According to r2SCAN meta-GGA, TlSnTeBr (Pmm2) has a net magnetic moment of 0.00 μB/atom.

At the r2SCAN meta-GGA level, Ba3B2N4 (Pnna) shows a net magnetic moment of 0.00 μB/atom.

According to r2SCAN meta-GGA, TlPb3S4 (Cmmm) has a net magnetic moment of 0.00 μB/atom.

At the r2SCAN meta-GGA level, Pt2TlBi3 (Pm) shows a net magnetic moment of 0.00 μB/atom.